HSE06 gives the (010) face of triclinic Y6NiBr10 (P-1) (8.1-Å-thick slab) an electron affinity of 3.03 eV. optPBE-vdW predicts that the (010) surface of K5AuCl4 (C2/m) (8.9 Å film) has an electron affinity of 2.01 eV. HISS gives the (11-20) surface of SnGe4SSe4 (R3m) (3.9 Å film) an electron affinity of 3.72 eV. LDA gives the (110) face of tetragonal Al2SbBi (I-42d) (17.7-Å-thick slab) an electron affinity of 4.23 eV. r2SCAN+D3(BJ)-ATM gives the (010) surface of Ag2In2GeO6 (C2/m) (9.5 Å film) an electron affinity of 3.98 eV. PBEsol gives the (010) face of monoclinic RbBr2Cl (Cm) (10.2-Å-thick slab) an electron affinity of 4.36 eV. MS-B86bl gives a sheet of ZrSnPtS6 (Cm) (1 layer) an electron affinity of 4.87 eV. SCAN+rVV10 gives the (110) face of monoclinic strontium orthosilicate (Sr2SiO4) (P2_1/m) (7.7-Å-thick slab) an electron affinity of 0.84 eV. r²SCAN predicts that a sheet of Sn2PtSe6 (C2/m) (2 layers) has an electron affinity of 4.79 eV. rev-vdW-DF2 gives the (100) surface of Sc2S2Se (Immm) (11.1 Å film) an electron affinity of 4.15 eV. HSEsol gives the (111) surface of Cs2ThCl6 (Fm-3m) (18.5 Å film) an electron affinity of 1.49 eV. PBEsol gives the (001) face of monoclinic germanium ditelluride (GeTe2) (C2/c) (17.2-Å-thick slab) an electron affinity of 5.02 eV.